PBEsol gives ordered YSc2Al0.5In1.5N5 in C2, no. 5 (remark: doubtful) a conduction-band effective mass of 0.58 mₑ.

HSE06 predicts that ordered Zn0.25Cd0.25Hg0.5S0.75Se0.25 in Pm, no. 6 has a conduction-band effective mass of 0.11 mₑ.

r²SCAN gives KTlInF7 in Amm2, no. 38 a conduction-band effective mass of 0.50 mₑ.

rSCAN gives KLiPdCl6 in P312, no. 149 (remark: doubtful) a conduction-band effective mass of 5.93 mₑ.

HSE06+D3 gives Bi2SSe2 in R3m, no. 160 a conduction-band effective mass of 0.19 mₑ.

r²SCAN gives GaAlSb2 in I-42d a conduction-band effective mass of 0.16 mₑ.

PBEsol predicts that Li2RaSiS4 in I-42m, no. 121 has a conduction-band effective mass of 0.44 mₑ.

N12 gives V2O5 (vanadium pentoxide) in P21/c, no. 14 a conduction-band effective mass of 0.96 mₑ.

r²SCAN gives K4Ag3AuZr2S8 in C2 a conduction-band effective mass of 0.40 mₑ.

r2SCAN+D3(BJ) gives a sheet of SnS2 in R-3m (2 layers) a conduction-band effective mass of 0.37 mₑ.

r²SCAN gives AuRhO2 in P63/mmc, no. 194 a conduction-band effective mass of 0.55 mₑ.

HSEsol gives Sc2Se2Te in Immm a conduction-band effective mass of 0.51 mₑ.

PBEsol predicts that LuTaN2O in Fmmm, no. 69 (remark: doubtful) has a conduction-band effective mass of 0.41 mₑ.

OFR2 gives Mg2Cd2HgS5 in Cm a conduction-band effective mass of 0.19 mₑ.

HSE06+D3 predicts that a sheet of SnPt2Se6 in P-31m, no. 162 (2 layers) has a conduction-band effective mass of 0.78 mₑ.

mTASK gives RbHg2InTe4 in I222 a conduction-band effective mass of 0.36 mₑ.

r²SCAN predicts that InPS2Se2 in C2, no. 5 has a conduction-band effective mass of 0.86 mₑ.

rVV10 predicts that CdSbO2F in P21/m, no. 11 has a conduction-band effective mass of 1.14 mₑ.

optB88-vdW predicts that Ba2LiAgHfS5 in P-1 has a conduction-band effective mass of 0.50 mₑ.

PBEsol gives GaB4As2P2Sb in P1, no. 1 (remark: doubtful) a conduction-band effective mass of 0.30 mₑ.

r²SCAN predicts that Cs5CuAs2 in R-3m has a conduction-band effective mass of 0.44 mₑ.

GLLB-SC gives a sheet of Ga6Se5S in Cm (1 layer) a conduction-band effective mass of 0.20 mₑ.

r²SCAN gives ordered RbAl0.25In0.75BiH in P3m1, no. 156 a conduction-band effective mass of 0.03 mₑ.

r²SCAN predicts that CaHfV2O8 in I-4m2, no. 119 has a conduction-band effective mass of 1.00 mₑ.